crystal	case	method	remark	binding energy of the reactant to the surface (negative if bound) [eV]	overall reaction energy ΔE (isolated reactants → isolated products) [eV]	E(adsorbed products before desorption) − E(separated reactants) [eV]	desorption energy of the gas-phase product [eV]
α-quartz SiO2(0001) with 9.7 geminal silanols per nm²	reaction O-H* + WF6 → O-WF5* + HF (first ligand exchange), 1.44 nm² cell	HSE06-D3(BJ)//r2SCAN+rVV10 with a ωB97M-V cluster correction	not checked against measurements	-0.33	0.26	0.48	-0.23